DFT results

compound & space group & system & method & remark & result \\
\hline
magnesium germanium nitride & I$\bar{4}$2d & - & PBEsol & - & direction-averaged hole mass m$_h$ (harmonic mean) 0.535 m₀; polycrystalline shear modulus in the Voigt-Reuss-Hill approximation 79.41 GPa; VRH-averaged elastic modulus E 203.9 GPa; relative energy E$_{rel}$ (reference: Pna21 structure) 24.09 meV atom⁻¹; Poisson's ratio ν$_H$ in the Hill approximation 0.284 \\
Hf$_2$S$_3$Se & P3m1 & - & LDA & - & direction-averaged hole mass m$_h$ (harmonic mean) 0.277 m₀ \\
boron subphosphide & R$\bar{3}$m & - & r2SCAN & doubtful & direction-averaged hole mass m$_h$ (harmonic mean) 0.585 m₀ \\
MgTa2O6 & P42/mnm & at 8 GPa & PBEsol & - & direction-averaged hole mass m$_h$ (harmonic mean) 1.863 m₀ \\
Sn$_2$SSe & Amm2 & - & rVV10 & doubtful & direction-averaged hole mass m$_h$ (harmonic mean) 0.135 m₀ \\
SnGeS3Se & P1 & -1.5% biaxial strain in the (001) plane & optB86b-vdW & doubtful & direction-averaged hole mass m$_h$ (harmonic mean) 0.930 m₀ \\
MgZn$_3$O$_4$ & Pm & +1.5% shear strain between [100] and [001] & PBE & - & direction-averaged hole mass m$_h$ (harmonic mean) 0.634 m₀; strain energy per atom 0.325 meV atom⁻¹; tangential stress 0.580 GPa \\
Y$_2$SiGeO$_7$ & Cm & -1% uniaxial strain along [010] & GLLB-SC & doubtful & direction-averaged hole mass m$_h$ (harmonic mean) 3.311 m₀ \\
h-tungstic oxide & P6/mmm & -0.5% uniaxial strain along [11-20] & PBE & doubtful & direction-averaged hole mass m$_h$ (harmonic mean) 1.928 m₀ \\
NaTaS$_3$ & R3c & - & PBE & - & direction-averaged hole mass m$_h$ (harmonic mean) 0.924 m₀ \\
CdGeO2 & P4/nmm & - & LDA & doubtful & direction-averaged hole mass m$_h$ (harmonic mean) 1.830 m₀ \\
CrMoO6 & - & sheet, +0.5% biaxial strain in its plane & LDA & - & direction-averaged hole mass m$_h$ (harmonic mean) 1.085 m₀; strain energy per atom 0.328 meV atom⁻¹; average in-plane stress σ$_{2D}$ (+ tensile, − compressive) 0.622 N/m \\